Computed values

Na interstitial in a-GeO2, Fermi level in the centre of the gap
functional: r2SCAN
remark: not checked against measurements; a learned potential made the glass
most stable charge state: 1 e

monoclinic hafnium oxide, Ag_i, total magnetic moment 1 μB for q = +2 and 0 μB for q = +1
functional: r2SCAN
remark: one vibration describes it poorly; from an extrapolated curve; such values missed their lab check
Huang Rhys factor (charge +2, from the geometry of charge +1): 77

polar orthorhombic (space group No. 29) Hf0.5Zr0.5O2 with Al on 6.25% of cation sites, compensating V_O on 1.56% and uncompensated V_O on 3.12% of O sites, stress-free, Hf15Zr15Al2O61 SQS supercell, one configuration
functional: HSE06 on r2SCAN+rVV10 geometries
remark: not checked against measurements
theoretical band gap (counting any defect levels): 2.21 eV

InGaZnO4 in a low-density amorphous state at 5.24 g/cm³, O atom (bonded to 1 Ga and 2 Zn at 1.87 to 1.91 Å), melt-quench model no. 4, without defects
functional: LAK on r2SCAN geometries
remark: such values missed their lab check; a learned potential made the glass
quadrupole coupling C_Q of ¹⁷O: 4.83 MHz

Ir3Ta [Pm-3m], superlattice intrinsic stacking fault on (111), with a shift of 1/3[-1-12]
functional: PBEsol on r2SCAN geometries
remark: the same calculation in r2SCAN missed its lab check
fault energy: 2.9 mJ/m²

amorphous In-Ga-Zn oxide (In:Ga:Zn = 2:1:1), O atom (bonded to 1 In, 1 Ga and 1 Zn; 2.72 Å from the defect) at an O vacancy holding one H (charge -1; as H on metal; the missing O was bonded to 1 In and 2 Ga; nearest metals Ga at 1.9 Å, In at 2.0 Å, Ga at 2.7 Å, Zn at 3.1 Å and Zn at 3.3 Å)
functional: r2SCAN
remark: not checked against measurements; a learned potential made the glass; it may ionize in a larger cell; metals trap two of the electrons, and in HSE06 such forms are almost never as stable as charge +1; without the cell's charged background, about 0.2 eV higher per unit of positive charge; with the core hole its sign may differ
initial-state O 1s binding-energy shift (relative to its element's mean in the defect-free film): -0.26 eV
initial-state O 1s binding-energy shift (relative to the same atom without the defect): 0.07 eV

monoclinic HfO2(010) between W(110) electrodes, W atom (bonded to 1 O at 2.04 Å and 10 W at 2.63 to 3.36 Å; in the electrode's outer plane) in a stack
functional: r2SCAN ΔSCF
remark: atoms' shifts narrowly missed their lab check; one small model of the interface
core-level W 4f7/2 binding energy (from the Fermi level, calibrated to one measured line): 31.22 eV
core-level W 4f binding-energy shift (relative to the mean line inside the electrode): 0.20 eV

amorphous MoO3 with 4.1 OH/nm² (model of the native oxide on Mo), reaction [C4H9S]* + HfCl4 → Cl* + [C4H9S]HfCl3 at a full inhibitor layer of butanethiol (bound by BuSH + OH* → C4H9S* + H2O; 4.1 per nm²), surface cell area 1.46 nm²
functional: r2SCAN+rVV10
remark: not checked against measurements; from a constrained structure, not a true saddle; one patch of a glass that a learned potential made; the products lie above the transition state
transition-state energy (relative to the separated reactants): 0.62 eV

gas-phase reaction InBr3(NCMe) → InBr3 + MeCN, NCMe: acetonitrile
functional: a collision-limit estimate on r2SCAN-D4//PBE0-D3(BJ)
remark: not checked against measurements
log10 of an upper bound on the high-pressure rate constant in s⁻¹ (200 °C): 8.2
log10 of an upper bound on the high-pressure rate constant in s⁻¹ (300 °C): 9.7
log10 of an upper bound on the high-pressure rate constant in s⁻¹ (400 °C): 10.8

a-SiO2 (4.1 OH/nm²), reaction O-H* + MoO2Cl2 → O-MoO2Cl* + HCl at a full inhibitor layer of butyltrihydroxysilane (bound by Si(nBu)(OH)3 + H* → SiC4H11O2* + H2O; 2.8 per nm²), 1.45 nm² surface unit cell, gas-phase pressure of 10 Pa
functional: transition-state theory on r2SCAN+rVV10
remark: not checked against measurements; an unconfirmed saddle; one patch of a glass that a learned potential made; the slab has a lower form; with estimated vibrations
log10 of the prefactor of the reaction from the adsorbed state in s⁻¹ (400 °C): 13.2
log10 of the rate constant of the reaction from the adsorbed state in s⁻¹ (400 °C): 3.4

amorphous Al2O3 with 7.2 OH per nm², surface O atom (bonded to 2 H and Al; 0.1 Å below the adsorbate-free surface's top heavy atom) beside reacted HCl (split into Cl (on Al) and H (on O)), coverage 0.90 per nm²
functional: r2SCAN ΔSCF on r2SCAN+rVV10 geometries
remark: its lab check passed, but had no case like this; one small patch, and a learned potential made the glass; the surface is metastable, as it has a lower form; other products may be lower
core-level O 1s binding energy (from the vacuum level of the adsorbate-free surface, calibrated to one measured line): 540.70 eV
core-level O 1s binding-energy shift (relative to the substrate's own line): 4.67 eV
initial-state part of the O 1s shift (relative to the substrate's own line): 2.97 eV
final-state (screening) part of the O 1s shift (relative to the substrate's own line): 1.70 eV

Si(100)-(2×1), with one H on each dimer atom, etch step (*Si)2(*SiH)SiH + NH3(g) → (*Si)2SiH(NH2) + *SiH2 (NH3 breaking the Si-Si dimer bond), 1.18 nm² cell
functional: r2SCAN+rVV10
Si-N distance at the transition state (a bond that the reaction forms): 1.94 Å
Si-H distance at the transition state (a bond that the reaction forms): 2.53 Å
N-H distance at the transition state (a bond that the reaction breaks): 1.03 Å
Si-Si distance at the transition state (a bond that the reaction breaks): 3.12 Å
lower bound on the transition state's imaginary frequency: 145 cm-1

gas-phase dissociative ionization e⁻ + Cu(NMe2) → Cu + NMe2⁺ + 2 e⁻
functional: PBE0-D3(BJ)//ωB97X-D3(BJ)
remark: not checked against measurements; a ground state's spin is unsure; the ion is taken intact, though it has a lower isomer
thermochemical threshold energy at 0 K: 10.38 eV

bare Mo(110) slab, reaction Mo(NMe2)4 → Mo(NMe2)3* + NMe2* (Mo(NMe2)4 = tetrakis(dimethylamido)molybdenum) at a full inhibitor layer of bis(dimethylamino)dimethylsilane (bound by SiMe2(NMe2)2 → SiC6H17N2* + ½ H2; 2.0 per nm²), less one molecule per cell,, 1.54 nm² surface unit cell, gas-phase pressure of 10 Pa
functional: transition-state theory on optB88-vdW//r2SCAN+rVV10
remark: not checked against measurements; from a constrained structure, not a true saddle; the inhibitors move aside, over an unknown barrier; with estimated vibrations
Arrhenius activation energy of the reaction from the adsorbed state (250 °C): 0.27 eV
log10 of the rate constant of the reaction from the adsorbed state in s⁻¹ (250 °C): 10.5
log10 of the reverse rate constant in s⁻¹ (250 °C): 6.8
log10 of the forward rate per site in s⁻¹, ignoring the reverse reaction (250 °C): 4.1

an O vacancy near the interface of amorphous Al2O3 on β-Ga2O3(-201), 1.9 Å into the amorphous Al2O3 from interface 2, at a site bonded to 3 Al
functional: HSE06
remark: one site in one model; a lower structure may be missing; this method missed its lab check
effective correlation energy U (charge +1): -1.28 eV

SiHI* dissociation to SiI* and H* on C54-phase TiSi2(131) with mixed Si/Ti termination (indexed with a < b < c)
functional: RPBE//rev-vdW-DF2
remark: the top lies below the separated reactants or products
activation barrier from the adsorbed reactant: 0.36 eV

gas-phase dissociative electron attachment e⁻ + RuMe2 → RuMe⁻ + CH3
functional: ωB97M-V//ωB97X-D3(BJ)
remark: not checked against measurements; spin-contaminated
thermochemical threshold energy at 0 K: 1.61 eV

aqueous cleavage of the Si-O bond of SiF-O at a corner of the cage Si4O6, whose other corners bear H (a cluster model of SiO2) by acid hydrolysis with H3O⁺, 3 additional explicit H₂O, etchant at 1 mol L⁻¹, associative reaction path
functional: ωB97M-V/C-PCM//B3LYP-D4
remark: this method missed its lab check; probably too high, as the hydronium must stay beside the bond
Gibbs energy barrier at 25 °C (largest rise from the reactants or any minimum reached first): 72.4 kJ/mol
log10 of the Eyring rate per bond in s⁻¹ (25 °C, 1 mol/L of etchant): 0.1

CH3N(CH)CCHN(CH2)CH2 adsorbed on Ni-terminated δ-Ni2Si(100) (axes b < a < c)
functional: rev-vdW-DF2
shortest bond from adsorbate C to surface Ni: 1.95 Å
longest C-N bond length within the adsorbate: 1.47 Å
C-C bond length within the adsorbate: 1.44 Å

gaseous Bi(SiH3), name: (silyl)bismuth
functional: r2SCAN-D4//ωB97X-D3(BJ)
remark: not checked against measurements
vertical ionization energy: 7.88 eV
adiabatic ionization energy: 7.73 eV
vertical electron affinity: 1.46 eV
adiabatic electron affinity: 1.56 eV
anion vertical detachment energy: 1.61 eV

A15 V3As
functional: r2SCAN
lattice constant a: 4.704 Å
observed: a = 4.75 Å (A15)

reactant complex of the gas-phase reaction Hf(CH3O)3Cp + Si(OH)(NH2)3 → Hf(OSi(NH2)3)(CH3O)2Cp + CH3OH, singlet; second reactant: a molecular model of a silanol on nitride; surface modeled: silicon nitride
functional: ωB97X-D3(BJ)
H-O distance (bond that the reaction forms): 1.67 Å
H-O Mayer bond order (bond that the reaction forms): 0.11

missing O atom with Cl added, near the boundary of amorphous HfO2 on amorphous In2O3, at a depth of 1.0 Å in amorphous HfO2 from interface 1
functional: HISS
remark: one site in one model; shallow levels aren't counted; includes a wider rearrangement of the stack
stable charge with the Fermi level at the VBM of amorphous In2O3: 3 e
stable charge with the Fermi level at the CBM of amorphous In2O3: 1 e

wurtzite ZnO(0001) capacitor with Ru(0001) electrodes under short-circuit boundary conditions, 8 cation planes thick, hcp Ru strained to fit the film, abrupt single-domain model, at the interface that the polarization points toward
functional: r2SCAN+rVV10
remark: not checked against measurements
areal density of contacts from the film's Zn to the electrode's Ru: 25.9 per nm²
shortest length of contacts from the film's Zn to the electrode's Ru: 2.60 Å
mean length of contacts from the film's Zn to the electrode's Ru: 2.78 Å